Formula & Symmetry & Case & Method & Remark & Result & experiment \\
\hline
tetragonal strontium lithium aluminum silicide Sr2Li3Al4Si & P-4m2, no. 115 & on the lattice of Sr2Zn3Al4Si & DFT (r2SCAN) & - & DOS near EF (about ±0.2 eV) 0.400 states/eV per atom & - \\
rhombohedral ScGeSbTe4 & R3m, no. 160 & +1.5% biaxial strain in the (0001) plane & r2SCAN+SOC & - & DOS near EF (about ±0.2 eV) 0.050 states/eV per atom & - \\
tetragonal yttrium platinum nickel boride YPt2NiB & P4/mmm, no. 123 & - & HISS & - & DOS near EF (about ±0.2 eV) 0.405 states/eV per atom & - \\
cubic Mg-Ti-Pt-Zn compound MgTiPtZn & F-43m, no. 216 & - & DFT (LDA) & - & DOS near EF (about ±0.2 eV) 0.500 states/eV per atom; mean Fermi speed 2.904 10⁵ m/s & - \\
rhombohedral Al5N2P2Sb & R3m, no. 160 & - & HSE12s & doubtful & DOS near EF (about ±0.2 eV) 0.165 states/eV per atom & - \\
cubic iron telluride FeTe & Fm-3m, no. 225 & - & OFR2 & not the ground state & DOS near EF (about ±0.2 eV) 2.393 states/eV per atom; mean Fermi speed 1.854 10⁵ m/s; spin polarization near EF -80.78 %; maximum local spin moment 2.831 μ_B & FeTe (P4/nmm): ordered moment 2 μB (for Fe, approximate, slightly off-stoichiometric) \\
ZrGa2-type TiAl2 & - & -3% biaxial strain in the (100) plane & r2SCAN+D3(BJ)-ATM & - & DOS near EF (about ±0.2 eV) 0.413 states/eV per atom; energy difference ΔE with respect to the unstrained lattice 23.35 meV atom⁻¹; avg. in-plane stress (+ = tension) -8.434 GPa & - \\
orthorhombic zirconium hafnium nitride Zr3HfN2 & Amm2, no. 38 & - & DFT (r2SCAN) & - & DOS near EF (about ±0.2 eV) 0.425 states/eV per atom; directionally averaged bare plasma frequency 3.966 eV; bulk resistivity × MFP, directional mean 15.37 10⁻¹⁶ Ω m² & - \\